Formula  Symmetry  Case  Theory  Remark  Result  experiment
TaAsO5  P4/nmm, tetragonal  -  PBE  -  ρ 6.007 g/cc; unit cell dimension a 6.827 Å; average distance between Ta and its 5 nearest neighbours 1.976 Å  -
YSc4N5  I4/mmm, tetragonal  (110) face, 4.6 Å thick  PBEsol  -  surface energy 1.18 J/m2  -
VO2  Pnma, orthorhombic  nitrogen incorporated on the oxygen sublattice (N_{O}) (2-fold site), 1 of 16 replaced  PBEsol  -  unit cell dimension a 5.820 Å; unit-cell edge length b 3.775 Å; cell parameter along the c axis 8.462 Å; average bond length at the dopant site (2 nearest neighbors) 1.725 Å; relative variation of the volume per atom -0.342 %  -
TiMoSe4  P-6m2, hexagonal  niobium incorporated on the titanium sublattice (Nb_{Ti}), x_Nb = 11.1%  r²SCAN+D3(BJ)  -  unit cell dimension a 3.384 Å; cell parameter along the c axis 12.83 Å; average bond length at the dopant site (6 nearest neighbors) 2.564 Å; relative variation of the volume per atom 0.023 %  -
Janus SnSSe  P3m1, trigonal  nanosheet, 2 layers thick  HSE06@PBE  doubtful  ionization energy 6.30 eV  -
WVS3Se  P3m1  neutral S vacancy (site 3 of 3), 24-atom cell  vdW-DF  -  density of electronic states g(E) within roughly 0.4 eV on either side of the Fermi level 0.278 states/eV per atom  -
ordered Cd0.5Hg0.5Se0.25Te0.75  R3m, rhombohedral  (11-20) face, 4.6 Å thick  PBE  -  ionization energy 5.31 eV  -
TiSnPtSe6  Cm  sheet, 1 layer  PBE+D3(BJ)  -  mean distance to the closest neighbouring atom 2.548 Å; height difference Δz between the highest and lowest atoms 3.268 Å; unit cell dimension a 3.698 Å; unit-cell edge length b 18.49 Å  -
SnZnSe2  R3m  sheet, 4 layers  HSE06  doubtful: the step to a band edge, which was taken from another method's bands, may not hold here  work function Φ 6.75 eV  -
Ga3AlAs4  R3m  (11-20) surface, 10.0 Å film  HSE06+D3(BJ)-ATM  -  calculated minimum direct band gap 1.768 eV  Ga0.75Al0.25As (alloy, F-43m): band gap 1.81 eV (film, 300 K, direct, reflectivity)
ordered Sn0.75Ge0.25Te0.25S0.75Se  -  nanosheet  PBEsol  doubtful: the cell and its end members may not have kept one structure  E_mix (reference: Sn3GeS4Se4 and Sn3GeTe4Se4 sheets of the same type) -1.492 meV/atom  -
MgZnO2  P-4m2  In substituting for Zn, 1 in 8  PBE  -  unit cell dimension a 3.306 Å; cell parameter along the c axis 4.608 Å; average bond length at the dopant site (4 nearest neighbors) 2.125 Å; relative variation of the volume per atom 2.811 %  -
SiGe7  P-43m  -  PBE  -  cell volume per atom 23.5 Å3/atom  -
CrTaO4  Cmmm, orthorhombic  neutral vacancy on the chromium sublattice (V_{Cr}), 24-atom supercell at -3% (001) epitaxial strain ({001} in tetragonal indexing), pure-element chemical potentials  PBE  -  energy of formation 4.74 eV  -
Nb6PtAu  Pm-3, cubic  -  r²SCAN+rVV10  -  cell volume per atom 17.6 Å3/atom  -
ordered InSbTe0.5Se2.5  -  nanosheet  PBEsol  -  formation energy from the elements -0.31 eV/atom  -